Calculated properties

Calculations on host Zn-O bond close to the interface of an amorphous HfO2 film on amorphous In3GaZn2O8 (0.4 Å into the amorphous HfO2 from interface 2, total charge 0, reaction: Zn-O + H2 → Zn-H + H-O) with r2SCAN + transition-state theory with a kT/h prefactor (remark: one path at one site in one model; the bonds that change differ from those named; not checked against measurements) yield a log10 of the zero-point-corrected forward rate per second (at 125 °C) of 2.9, a log10 of the zero-point-corrected forward rate per second (at 400 °C) of 7.2, a log10 of the zero-point-corrected reverse rate per second (at 125 °C) of 4.5 and a log10 of the zero-point-corrected reverse rate per second (at 400 °C) of 8.2. With scalar-relativistic MP2, we obtain for a free pair of neutral hydrogen and copper atoms (lowest state found, E(AB) − E(A) − E(B)) (remark: not checked against measurements) an interaction energy (0.6 Å apart) of 30.54 eV, an interaction energy (0.7 Å apart) of 16.41 eV, an interaction energy (0.8 Å apart) of 8.311 eV, an interaction energy (0.9 Å apart) of 3.446 eV, an interaction energy (1 Å apart) of 0.507 eV and an interaction energy (1.1 Å apart) of -1.219 eV. Calculations on the gas-phase dissociative electron attachment e⁻ + C6F5 → C6F4⁻ (SMILES Fc1c#cc(F)c(F)c1F) + F (parent molecule: pentafluorophenyl radical) with ωB97M-V//ωB97X-D3(BJ) (remark: not checked against measurements) yield a thermochemical threshold energy at 0 K of 1.77 eV. Calculations on the reaction SiHCl* → SiH* + Cl* on Mo(110) with harmonic transition-state theory on optB88-vdW//rev-vdW-DF2 (remark: the same calculation in rev-vdW-DF2 missed its lab check on barriers; the barrier may be far too high, as the path may not begin at the reactant's lowest pose) yield a log10 of the forward rate constant in s⁻¹ (200 °C) of 8.2, a log10 of the forward rate constant in s⁻¹ (300 °C) of 8.9, a log10 of the forward rate constant in s⁻¹ (400 °C) of 9.3 and a log10 of the backward rate constant in s⁻¹ (300 °C, per site at unit coverages) of 1.2. Calculations on an O atom (bonded to 3 Ga; to 2 Ga without the defect; 3.43 Å from the defect) at an O vacancy (charge 0; the missing O was bonded to 3 Ga; nearest metals Ga at 1.3 Å, Ga at 1.7 Å, Ga at 2.4 Å, Ga at 3.3 Å and Ga at 3.7 Å) in amorphous form of Ga2O3 with HSE06 on r2SCAN geometries (remark: such values missed their lab check; a learned potential made the glass) yield a quadrupole coupling C_Q of ¹⁷O of 5.11 MHz. Calculations on the reaction OH(surface) + 1/2 Br2(g) → Br(surface) + 1/2 O2(g) + 1/2 H2(g) on GaN(0001) with every outermost Ga singly capped (OH:H2O = 3:1), following OH → Br ligand exchange at 2.9 nm⁻² (periodic surface cell, 1.05 nm² in area) with RPBE//r2SCAN+rVV10 (remark: not checked against measurements; a rebuilt layer, which a real surface needn't reach; the polar slab has an unscreened field; the starting surface has a lower form) yield a mean reaction energy (from zero up to this coverage) of 1.25 eV. With HSE06 on r2SCAN+rVV10 geometries, we obtain for the 180-degree domain wall lying in (010) in ferroelectric Pca21 HfO2 (same tetragonal pattern in both domains, half-unit-cell polar-layer offset, +3% strain along a and 0% along b, both perpendicular to the polarization) (remark: not checked against measurements) a calculated band gap (of a single domain, on the supercell's k-mesh) of 6.12 eV, a calculated band gap (with the walls, on the supercell's k-mesh) of 6.04 eV, a valence band edge relative to a single domain's of 0.10 eV and a conduction band edge relative to a single domain's of 0.02 eV. With ωB97X-D3(BJ), we obtain for gaseous Zr(NEt2) (name: (diethylamido)zirconium) (remark: a ground state's spin is unsure) a Zr-N distance of 1.973 Å. Calculations on an O atom (bonded to 3 Ga at 1.88 to 1.91 Å) in amorphous InGaZnO4 (cooled at 270 K/ps) (defect-free, quenched sample 2) with r2SCAN with semicore states (remark: such values missed their lab check; a learned potential made the glass) yield a quadrupole coupling C_Q of ¹⁷O of 5.27 MHz. Calculations on the reaction Si-H* + Ru(EtCp)(dmpd) → Si-Ru(EtCp)* + Hdmpd (ligand exchange on a hydrogen-ended surface; dmpd = 2,4-dimethylpentadienyl) on Si(100)-(2×1) with H-Si-Si-H surface dimers (slab model with a 1.18 nm² lateral cell) with r2SCAN+rVV10 (remark: not checked against measurements) yield an activation barrier (from the adsorbed state) of 1.36 eV, a transition-state energy (relative to the separated reactants) of 0.79 eV, a reverse barrier (from the adsorbed products) of 1.40 eV and an overall barrier (largest rise from any state to a later one, desorption included) of 1.54 eV. Calculations on the gas-phase dissociative electron attachment e⁻ + SiH3(hmds) → SiH2(hmds) + H⁻ (hmds: bis(trimethylsilyl)amido) with B2GP-PLYP-D3(BJ)//ωB97X-D3(BJ) (remark: not checked against measurements) yield a thermochemical threshold energy at 0 K of 3.27 eV. With ωB97X-D3(BJ), we obtain for the transition state of the gas-phase reaction Hf(CH3O)(MeCp)2(CH3) + cyclo[NHSiH2NHSiH2] → Hf(NHSiH2NHSiH2OCH3)(MeCp)2(CH3) (singlet path, step 1 of 2; second reactant: a molecular model of a silazane ring of two Si; surface modeled: silicon nitride) a Hf-O distance (bond that the reaction breaks) of 2.04 Å, a Hf-O Mayer bond order (bond that the reaction breaks) of 0.74, a Si-N distance (bond that the reaction breaks) of 1.76 Å, a Si-N Mayer bond order (bond that the reaction breaks) of 0.99, a Hf-N distance (bond that the reaction forms) of 3.29 Å and a Hf-N Mayer bond order (bond that the reaction forms) of 0.14. With RPBE, we obtain for a lone Cu adatom at a square-microfaceted A step on Pt(111) (remark: the same calculation in r2SCAN+rVV10 missed its lab check on metal adatoms) an adsorption energy at the step's foot, from the free atom (negative if bound) of -3.328 eV. With r2SCAN+rVV10, we obtain for the reaction HF(g) → HF(surface, split or whole) on surface-hydroxylated bixbyite In2O3(111) (3.4 × 10¹⁴ bridging OH/cm²) after HF uptake of 0.6 × 10¹⁴ cm⁻² (periodic surface cell, 1.78 nm² in area) (remark: not checked against measurements) a mean reaction energy (from zero up to this coverage) of -1.62 eV. With PBEsol on rescaled r2SCAN geometries, we obtain for an unsupported Ø 0.49 nm nanowire with [110] axial orientation, made of rhodium aluminide (No. 221) (longitudinal transport at 300 K, one 6-atom Al3Rh3 unit per period) (remark: not checked against measurements; gapped, so only thermal carriers conduct and the value is very unsure) a ballistic conductance of 0.142 G₀, a ballistic conductance per cross-sectional area of 0.0588 ×10¹⁵ S/m², a ratio to the bulk's ballistic conductance per area of 0.139 and a ratio to the bulk's conductivity (at the same constant relaxation time) of 0.0628. Calculations on a freestanding (001)-oriented ZrO2 thin film 2 cation layers thick, cut from the ferroelectric orthorhombic Pca2_1 phase (polarized along c, with OH⁻ and H⁺ bound to the positive and negative surfaces respectively, each at a coverage of 1 per 27 Å²) with PBEsol on r2SCAN+rVV10 geometries (remark: not checked against measurements; it may have no barrier to the lower form; only metastable) yield a surface energy (mean of both faces, relative to the crystal and free H2O at 0 K) of 1.04 J/m2 and an energy relative to the bulk monoclinic (P21/c) phase and free H2O at 0 K of 919.0 meV per cation.